r2SCAN+rVV10 with HSE06 band edges gives Ag(100)/ML BiOCl (remark: this method failed a lab check: a barrier's change between two contacts, against spectra) a φBn of -0.473 eV.
r2SCAN with hybrid band edges gives amorphous Ba0.7Al0.3O1.15 on 4H-SiC (remark: a learned potential made the glass; this method failed a lab check: barrier for electrons) a conduction band offset (CBO, Ba0.7Al0.3O1.15 relative to 4H-SiC) of 0.579 eV.
r2SCAN+rVV10 with HSE06 band edges predicts that a LaBi(100) (Fm-3m)/ZnAs(100) (Pbca) Schottky contact (remark: this method failed a lab check: a barrier's change between two metals on one substrate) has a φBn of 0.53 eV and a φBp of 0.37 eV.
r2SCAN+rVV10 with HSE06 band edges predicts that Pnma CoB(210) on I4mm Pb2ZrTiO6(110) [perovskite (100)] (remark: this method failed a lab check: a barrier's change between two metals on one substrate) has a φBn of 0.93 eV.
r2SCAN with hybrid band edges predicts that the ML MoTe2–amorphous TiO2 interface (remark: a learned potential made the glass; this method failed its lab check) has a conduction band offset (CBO, TiO2 relative to MoTe2) of -0.154 eV.
r2SCAN+rVV10 with HSE06 band edges predicts that monolayer PbI2 on Mo(110) (remark: the sheet didn't stay whole; this method failed a lab check: a barrier's change between two contacts, against spectra) has a φBn of 0.808 eV.
r2SCAN+rVV10 with HSE06 band edges gives a Cu(100) (Fm-3m)/CsPbF3(100) (Pm-3m) Schottky contact (remark: this method failed a lab check: a barrier's change between two metals on one substrate) a φBn of 1.64 eV.
r2SCAN+rVV10 with HSE06 band edges predicts that a NbAs(001) (I41md)/Rb2CaH4(001) (I4/mmm) Schottky contact (remark: this method failed a lab check: a barrier's change between two metals on one substrate) has a φBn of 3.28 eV and a φBp of 1.15 eV.
r2SCAN+rVV10 with HSE06 band edges gives an YB4(100) (P4/mbm)/BiCuS2(100) (Pnma) Schottky contact (remark: this method failed a lab check: a barrier's change between two metals on one substrate) a φBn of -0.05 eV.
r2SCAN with HSE06 band edges gives Sm on Cd2SeTe(001) (remark: this method failed a lab check: a barrier's change between two contacts on one III–V crystal; this method failed a lab check: a barrier's change between two nitrides or other such compounds on Si or Ge; 4f levels left out) a φBn of -0.01 eV and a φBp of 1.10 eV.
r2SCAN+rVV10 with HSE06 band edges gives monolayer PbI2 on AuAl2(111) (remark: this method failed a lab check: a barrier's change between two contacts, against spectra) a φBn of -0.264 eV.
r2SCAN+rVV10 with HSE06 band edges gives Bi(0001) on LaScO3(010) (orthorhombic perovskite structure) a φBn of 3.49 eV.
r2SCAN+rVV10 with HSE06 band edges predicts that Ti(0001)/ML BiOBr (remark: the sheet didn't stay whole; this method failed a lab check: a barrier's change between two contacts, against spectra) has a φBn of 0.093 eV.
r2SCAN+rVV10 with HSE06 band edges gives Pbcn W2C(010) on Pnma YAlO3(110) (remark: this method failed a lab check: a barrier's change between two metals on one substrate) a φBn of 2.56 eV and a φBp of 4.79 eV.
r2SCAN+rVV10 with HSE06 band edges gives monolayer Bi2Te3 on NiSi2(111) (remark: this method failed a lab check: a barrier's change between two contacts, against spectra) a φBn of -0.812 eV and a φBp of 1.25 eV.
r2SCAN with hybrid band edges gives the GaN–amorphous Ti0.8La0.2O1.9 interface (remark: a learned potential made the glass; this method failed a lab check: barrier for electrons) a conduction band offset (CBO, Ti0.8La0.2O1.9 relative to GaN) of 0.793 eV.